Calculated properties

CoFeCrSi (F-43m, cubic) was studied in r²SCAN, where its absorption cross section per unit volume of a small sphere in water from 400 to 700 nm equals 6.0 μm²/μm³ and its absorption cross section per unit volume of a small sphere in water from 700 to 1350 nm equals 4.2 μm²/μm³.

Within r²SCAN+rVV10, BaSrZnAs2 (Cmc21) is found to have a shear modulus μ of 26.7 GPa, an E of 66.9 GPa, a ν of 0.25, a D_calc of 5.15 g/cm3, a bulk modulus B of 43.8 GPa and an A^U of 0.70.

Within r²SCAN, NiZrMg (Cmcm, orthorhombic) is found to have a L* (CIELAB colour) of 79, a redness (a*) of 3, a CIE b* of 5 and a CIELAB chroma C* of 6.

Within r²SCAN, C₆H₅Cl₂NaO₄S (P2₁/c, monoclinic) is found to have a r2SCAN-calculated gap in the absence of spin-orbit effects of 4.00 eV.

Cr₂Ca₃Li₄N₆ (C2/m, monoclinic) was studied in r²SCAN, where its average Bader volume of Li equals 3.0 Å³, its average Bader volume of Ca equals 12.6 Å³, its average Bader volume of Cr equals 8.7 Å³ and its average Bader volume of N equals 17.6 Å³.

VLiCs₂S₄ (Fddd, orthorhombic) was studied in r²SCAN+rVV10 shifted to the HSE06 gap, where its long-wavelength index of refraction equals 2.13, its ion-clamped dielectric constant equals 4.53, its n(589 nm) equals 2.32, its birefringence Δn at long wavelengths equals 0.069, its optical birefringence at 589 nm equals 0.124 and its energy at which direct absorption first reaches 1 per micrometre equals 2.63 eV.

La2Cu4InGa3 (P-4m2) was studied in r²SCAN, where its ΔEf equals -0.45 eV per atom.

Ca2Ni2RhGe2 (Pmma) was studied in r²SCAN, where its unscreened plasma energy of the conduction electrons equals 2.44 eV, its unscreened plasma energy (minimum over polarisation directions) equals 1.33 eV, its lowest plasmon energy equals 13.70 eV, its negative of the ratio of the real to the imaginary part of the permittivity at 633 nm equals 0.27, its solar absorptance αs (opaque) equals 42 % and its T_vis of a 10 nm film equals 32 %.

V₂Ta₄Si₅ (Ibam, orthorhombic) was studied in r²SCAN, where its average interband ε₂ between 800 and 2500 nm equals 41.

Within r²SCAN+rVV10, C₂₁H₁₆ClNO (P-1, triclinic) is found to have an average net Bader charge per C atom of 0.06 e, an average net Bader charge per H atom of 0.09 e, an average net Bader charge per O atom of -1.20 e, an average net Bader charge per N atom of -1.35 e and an average net Bader charge per Cl atom of -0.25 e.

Cs2MnZrS4 (Fddd) was studied in r²SCAN+rVV10, where its a-axis hole effective mass equals 1.3 mₑ and its c-axis hole mass mh,c equals 23 mₑ.

Within r²SCAN, MgZrWO6 (P42nm) is found to have a magnitude of e²qQ/h at the Zr site of 22.7 MHz, a highest pure quadrupole resonance frequency of zirconium of 6.73 MHz, a principal component of the electric field gradient at the tungsten site of -10.8 ×10²¹ V/m² and an EFG asymmetry parameter η at the W site of 0.47.

La4Fe (Fdd2) was studied in r²SCAN, where its magnetic moment per atom equals 0.05 μB/atom.

NbZr₂ (P4/nmm, tetragonal) was studied in r²SCAN, where its absorption cross section per unit volume of a small sphere in water from 400 to 700 nm equals 16 μm²/μm³ and its absorption cross section per unit volume of a small sphere in water from 700 to 1350 nm equals 4.1 μm²/μm³.

Within r²SCAN+rVV10, BiCuCa (P6₃/mmc, hexagonal) is found to have an ε2 at 0.5 eV excluding the intraband (Drude) term of 1.5, an ε2 at 0.75 eV excluding the intraband (Drude) term of 2.4, an ε2 at 1 eV excluding the intraband (Drude) term of 4.1, an ε2 at 1.25 eV excluding the intraband (Drude) term of 6.2, an ε2 at 1.5 eV excluding the intraband (Drude) term of 6.8 and an ε2 at 2 eV excluding the intraband (Drude) term of 28.

NaCl-type neodymium monotelluride was studied in r²SCAN+rVV10, where its plasma frequency equals 5.87 eV, its Fermi velocity vF (rms) equals 8.66 ×10⁵ m/s and its figure of merit ρ0λ equals 12.8 ×10⁻¹⁶ Ω m².

Within r²SCAN, In₃PtPd₂Mg₃ (P-62m, hexagonal) is found to have a ρλ along the worst axis of 16.9 ×10⁻¹⁶ Ω m².

BaNa₄P₂ (R-3m, rhombohedral) was studied in r²SCAN+rVV10, where its me* (DOS) equals 0.19 mₑ, its effective density of states for electrons at T = 300 K equals 2.1e+18 cm⁻³, its energy separation to the next conduction band equals 1.32 eV, its hole mass equals 1.1 mₑ, its DOS effective mass m*_DOS (holes) equals 3.0 mₑ and its effective valence band density of states (300 K) equals 1.3e+20 cm⁻³.

Sc3MoB7 (Cmcm) was studied in r²SCAN, where its principal component of the electric field gradient at the molybdenum site equals 12.9 ×10²¹ V/m², its EFG asymmetry parameter η at the Mo site equals 0.34, its magnitude of e²qQ/h at the Mo site equals 6.85 MHz and its highest pure quadrupole resonance frequency of molybdenum equals 2.01 MHz.

Cu₂Pt₃Pd₄ (C2/m, monoclinic) was studied in r²SCAN, where its number of electrons in occupied 4d states per Pd atom equals 9.3, its centre of gravity of the occupied Pd 4d states with respect to the Fermi energy equals -2.73 eV, its number of electrons in occupied 5d states per Pt atom equals 9.0, its centre of gravity of the occupied Pt 5d states with respect to the Fermi energy equals -3.03 eV, its number of electrons in occupied 3d states per Cu atom equals 9.8 and its centre of gravity of the occupied Cu 3d states with respect to the Fermi energy equals -2.07 eV.

Within r²SCAN, Al₃Pt₂La (C2/m, monoclinic) is found to have a volume per atom of 18.9 Å³ per atom.

Within r²SCAN+rVV10, C22H4F10N4O2 (P-1) is found to have a principal component of the electric field gradient at the oxygen site of 13.4 ×10²¹ V/m², an EFG asymmetry parameter η at the O site of 0.10, a magnitude of e²qQ/h at the O site of 8.31 MHz and a highest pure quadrupole resonance frequency of oxygen of 2.49 MHz.

Within r²SCAN + spin-orbit coupling, C₇H₁₃BF₃N (P2₁/m, monoclinic) is found to have a SOC-induced valence-band spin splitting of 0.00 meV, a linear spin-splitting coefficient for holes of 0.00 eV Å, a spin-splitting energy ΔE (CB) of 0.00 meV and a k-linear conduction-band spin-splitting coefficient of 0.00 eV Å.

MnPaNSe2 (P4/nmm) was studied in r²SCAN, where its magnitude of the Mn spin magnetic moment with spin-orbit coupling equals 4.35 μ_B.

Within r²SCAN+rVV10 shifted to the HSE06 gap, PaHgTl₂Br₆ (P1, triclinic) is found to have a long-wavelength index of refraction of 1.97, an ion-clamped dielectric constant of 3.89, a n(589 nm) of 2.03, a birefringence Δn at long wavelengths of 0.071, an optical birefringence at 589 nm of 0.082 and an Abbe number Vd of 25.

TiPd4Pt (Cmmm) was studied in r²SCAN, where its L* (CIELAB colour) equals 85, its redness (a*) equals 1, its CIE b* equals -1 and its CIELAB chroma C* equals 2.

Within HSE, Tl2FeSnCl6 (P-1) is found to have a calculated band gap Eg of 3.40 eV.

Sr2SiSe2S2 (P21/m) was studied in r²SCAN+rVV10, where its K/G equals 1.88, its longitudinal sound velocity equals 4.18 km s⁻¹, its shear sound velocity equals 2.34 km s⁻¹, its average sound velocity equals 2.60 km s⁻¹, its Debye temperature θD equals 263 K and its lower limit of lattice thermal conductivity equals 0.57 W/m-K.

Within r²SCAN, Cu2Sb-type MnAlGe (P4/nmm) is found to have a number of electrons in occupied 4p states per Ge atom of 3.1 and a centre of gravity of the occupied Ge 4p states with respect to the Fermi energy of -4.05 eV.

AlRuNiSc (F-43m, cubic) was studied in r²SCAN, where its volume per atom equals 14.1 Å³ per atom.

Within r²SCAN, Rb₂Ge₂O₃ (I2₁3, cubic) is found to have a nearest-neighbour Ge–O distance of 1.87 Å and a nearest-neighbour Rb–O distance of 2.99 Å.

GaAu₂Mg₈ (Immm, orthorhombic) was studied in r²SCAN, where its average net Bader charge per Mg atom equals 1.46 e, its average net Bader charge per Au atom equals -4.15 e and its average net Bader charge per Ga atom equals -3.35 e.